Formula; Symmetry; Method; Result
Rb2CaSc2Te5; R3m; r2SCAN; calculated band gap 0.47 eV
YGaMoO6; P2_1; r2SCAN; "density 5.42 g/cm³; energy above competing phases 59 meV/atom; cohesive energy 5.91 eV/atom"
NbCrGe; P-62m; r2SCAN; volume 15.5 Å³/atom
(110) TiMnFeGa surface; F-43m; r2SCAN+rVV10; work function 4.50 eV
V3CS2; P6_3/mmc; r2SCAN; bulk modulus 134 GPa
BaIr2Al2; I4/mmm; r2SCAN; bulk modulus 108 GPa
Mg2ZrV2O6; Pnma; r2SCAN+U; formation energy -2.87 eV/atom
(041) La4Mn3CuSi4B12 surface; C222; r2SCAN; surface energy 1.57 J/m2
Ba2NdTi3H3O6; P6_3/mmc; r2SCAN; "shear modulus 59 GPa; Young's modulus 155 GPa"
BiGaO3; Cm; optB86b-vdW; net magnetic moment 0.00 μB/atom
Zn2GeO3; P-1; r2SCAN; formation energy -1.52 eV/atom
SrZr2N2S2; Amm2; r2SCAN; "density 4.38 g/cm³; cohesive energy 6.12 eV/atom"